First-principles data

| compound | space group | system | theory | lattice thermal conductivity in its best direction at 300 K by the Boltzmann equation in r2SCAN [W/(m K)] | mean lattice thermal conductivity with one isotope of each element at 300 K by the Boltzmann equation in r2SCAN [W/(m K)] | share of the heat-carrying phonons' scattering that is by four-phonon collisions at 300 K by the Boltzmann equation in r2SCAN [%] | free path beyond which half of the heat is carried at 300 K by the Boltzmann equation in r2SCAN [nm] | lattice thermal conductivity along a at 300 K by the Boltzmann equation in r2SCAN [W/(m K)] | lattice thermal conductivity along b at 300 K by the Boltzmann equation in r2SCAN [W/(m K)] |
|---|---|---|---|---|---|---|---|---|---|
| calcite lutetium orthoborate | R-3c | temperature: 300 | r²SCAN | 9.41 | 9.00 | 4.9 | 51.7 | 8.60 | 8.60 |